Computed values

1. CsCd(CO<sub>3</sub>)<sub>2</sub> (space group C2/c): r2SCAN volume per atom 15.3 Å³ per atom
2. Mg<sub>2</sub>Cu<sub>3</sub>In (space group P6<sub>3</sub>/mmc): r2SCAN volume per atom 16.0 Å³ per atom
3. Cs<sub>2</sub>CaCuBr<sub>5</sub> (space group Cmc2<sub>1</sub>): r²SCAN+rVV10 volume per atom 34.7 Å³ per atom
4. LiY<sub>4</sub>ZnAl<sub>2</sub> (space group R-3m): r2SCAN volume per atom 23.8 Å³ per atom
5. K<sub>2</sub>InSb (space group Pbcm): r²SCAN+rVV10 volume per atom 34.8 Å³ per atom
6. BaAuScSe<sub>3</sub> (space group Cmcm): r²SCAN+rVV10 volume per atom 25.0 Å³ per atom
7. Hf<sub>2</sub>Ta<sub>2</sub>Ru (space group I4/mmm): r2SCAN volume per atom 18.3 Å³ per atom
8. Pd<sub>8</sub>AlP<sub>2</sub> (space group C2/m): r2SCAN volume per atom 14.7 Å³ per atom
9. CuHgZnF<sub>6</sub> (space group C2/c): r²SCAN+U volume per atom 13.3 Å³ per atom
10. IrPt5 (space group C2/m): r2SCAN volume per atom 15.1 Å³ per atom
11. FrSr2AtO6 (space group R3): r2SCAN volume per atom 19.2 Å³ per atom
12. C5H8AgBrN2 (space group C2/c): r²SCAN+rVV10 volume per atom 11.0 Å³ per atom
13. CuCr<sub>2</sub>WO<sub>8</sub> (space group Cmmm): r²SCAN+U volume per atom 10.1 Å³ per atom
14. PaTeI<sub>2</sub> (space group Cm): r²SCAN+rVV10 volume per atom 39.1 Å³ per atom
15. Hf<sub>4</sub>IrAu (space group P4/mmm): r2SCAN volume per atom 19.5 Å³ per atom
16. Au<sub>6</sub>Ga<sub>2</sub>Al (space group P-62m): r2SCAN volume per atom 17.5 Å³ per atom